First-principles data

[hybrid DFT (HSE06)] ordered Sc0.25In0.5Ga0.25N (Cm, No. 8), -1.5% equibiaxial strain in (001): calculated E_g (direct) = 2.110 eV
[DFT (PBEsol)] GaGdGe (P-6m2, No. 187): mean magnitude of the group velocity on the Fermi surface = 5.420 10⁵ m/s, maximum local spin moment = 7.067 μ_B
[PW91] In7N2P3As2 (Imm2, No. 44): formation enthalpy = -0.1 eV per atom
[rSCAN] L12 Au3Pd: near-Fermi-level density of states (DOS, window half-width ≈ 0.2 eV) = 0.325 states/eV per atom
[DFT (PBEsol)] VTiTa2C4 (P2/m, No. 10), +1% equibiaxial strain in (001): unit-cell parameter a = 5.332 Å, lattice constant b = 3.103 Å, cell length c = 5.296 Å, theoretical density = 10.25 g cm⁻³, average nearest-neighbor distance = 2.159 Å, shortest C–X distance (X in the first shell) = 2.143 Å
[DFT (LDA)] ZnSnO3 (R3m), -1.2% biaxial strain in the (0001) plane: V/N = 11 Å3/atom
[GW (G₀W₀@LDA)] B1 AgCl, +2% equibiaxial strain in (001), other strain components zero: calculated electronic band gap = 2.3 eV; vs experiment: unstrained AgCl (Fm-3m): band gap = 3.25 eV (0 K, indirect)
[DFT (PBE)] B6N5P (Cm, No. 8), -1.2% equibiaxial strain in (001): CBM effective mass = 0.45 m₀